Simulation summary

MgZnTe2 (Pmn2_1, No. 31); DFT (PBEsol); volume 30.5 Å^3/atom